Compound  Space group  Case  Functional  Remark  Nuclear quadrupole coupling constant of ¹⁷O [MHz]  ∫(ρ↑ − ρ↓) dV over the atom's Voronoi cell [electrons]
α-quartz SiO<sub>2</sub>  P3<sub>2</sub>21  defect pair of a N atom occupying an O lattice site and a H interstitial, charge -1, spin 1/2, about C1 symmetry, nucleus: O with 2 Si at 1.60 to 1.68 Å, 2.73 Å from the atom with the most spin  r2SCAN on HSE06 geometries  this charge is never the stable one  -4.73  0.091